When AcGaN (No. 166) is calculated with DFT-r2SCAN, the density is 8.14 g cm⁻³, the energy above the lowest-energy combination of other phases is -35 meV atom⁻¹, the cohesive energy per atom is 4.77 eV atom⁻¹ and the Fermi-level density of states is 0.05 per eV per atom.

When Sc4FeAl3 (No. 123) is calculated with DFT-r2SCAN (remark: the magnetic order is undecided), the total magnetic moment per atom is 0.12 μB per atom.

When Mg3Ga2Se6 (No. 146) is calculated with DFT-r2SCAN, the formation energy per atom is -1.09 eV atom⁻¹.

When Ca2AlTaO6 (No. 14) is calculated with r2SCANh, the volume per atom is 11.0 Å^3/atom.

When TiPtZn2 (No. 216) is calculated with DFT-r2SCAN, the modulus of rigidity is 33 GPa and the Young modulus is 93 GPa.

We ran DFT-r2SCAN on Hf3TaAl2C2 (P3m1) and found that its modulus of rigidity is 119 GPa and its Young modulus is 286 GPa.

When Fe8O9 (No. 2) is calculated with r2SCAN+U, the volume per atom is 10.5 Å^3/atom.

We ran DFT-r2SCAN on KCu2TaS4 (No. 40) and found that its bulk elastic modulus is 24 GPa.

When Sc4S3 (No. 221) is calculated with DFT-r2SCAN, the principal plasma energy ratio ħω_p,mid/ħω_p,max is 1, the solar-weighted absorptance of a planar surface is 39 %, the visible light transmission (VLT) at 200 nm film thickness is 0.00 %, the negative of the ratio of the real to the imaginary part of the permittivity at 555 nm is 0.68, the 555 nm reflectivity is 52 % and the 555 nm reflectivity contrast between light polarizations is 0 points.

When V5Ge3 (No. 140) is calculated with r2SCAN, from the optical spectrum, the Drude plasma energy ħω_p is 1.31 eV.

When ordered Mg0.25Hg0.75S (No. 121) is calculated with r2SCAN+rVV10, the bulk elastic modulus is 61 GPa.

When Ca3Ni6RuB2 (No. 8) (spin-orbit: if heavy) is calculated with phonons alone in r2SCAN, at 300 K, the phonon-limited electrical resistivity at room temperature (r2SCAN, including any spin-orbit correction) is 58.99 μΩ·cm and the r2SCAN electron mean free path at room temperature, including any spin-orbit correction is 3.3 nm.